polar orthorhombic (Pca21) HfO2 with Sc on 3.12% of the cation sites and Nb on 3.12% of the cation sites (stress-free, one quasi-random Hf30ScNbO64 cell) was studied in HSE06 hybrid DFT (remark: not checked against measurements), where its Hill bulk modulus equals 216 GPa and its Hill shear modulus equals 117 GPa. the polar Pca2₁ phase of Hf0.5Zr0.5O2 with 6.25 cat.% Al and 3.12 cat.% W (fully relaxed Zr15Hf14Al2WO64 supercell, one special quasi-random structure) was studied in DFT (PBEsol) (remark: not checked against measurements; uncertain, as one strain is very soft), where its Hill bulk modulus equals 190 GPa and its Hill shear modulus equals 98 GPa. Within r2SCAN meta-GGA, ZrO2 in the polar orthorhombic Pca2_1 structure with La replacing 6.25% and Ce replacing 3.12% of the cations, charge-balanced by vacancies on 1.56% of the O sites (fully relaxed Zr29La2CeO63 supercell, one special quasi-random structure) (remark: not checked against measurements) is found to have a Hill bulk modulus of 191 GPa and a Hill shear modulus of 91 GPa. ZrO2 in the polar orthorhombic Pca2_1 structure with Y replacing 3.12% and Ga replacing 3.12% of the cations, charge-balanced by vacancies on 1.56% of the O sites (fully relaxed Zr30YGaO63 supercell, one special quasi-random structure) was studied in r2SCAN+rVV10 (remark: not checked against measurements), where its Hill bulk modulus equals 207 GPa and its Hill shear modulus equals 96 GPa. Hf0.5Zr0.5O2 with the monoclinic P21/c structure, Ni acceptors on 6.25% of the cation sublattice, O-site vacancies (3.12%) providing charge compensation (fully relaxed Hf15Zr15Ni2O62 supercell, one special quasi-random structure) was studied in r2SCAN+rVV10 (remark: not checked against measurements), where its Hill bulk modulus equals 188 GPa and its Hill shear modulus equals 91 GPa.